Within HSE06, a (100)-oriented surface of ScGdGe (space group I4/mmm) (4.2 Å slab) is found to have a calculated band-gap energy of 0.0 eV.
Within HSE06, a (101)-oriented surface of Sc$_{3}$Y$_{4}$ (space group I4/mmm) (10.2 Å slab) is found to have a calculated band-gap energy of 0.0 eV.
Within HSE06, a (100)-oriented surface of Sc$_{4}$AsTe$_{3}$ (space group I4/mmm) (5.7 Å slab) is found to have a calculated band-gap energy of 0.0 eV.
Within HSE12+SOC, a (100) slab of Tl$_{3}$Na$_{2}$Br$_{5}$ (slab thickness of about 13 Å, surface indexed in the ordered cell) is found to have a calculated band-gap energy of 3.4 eV.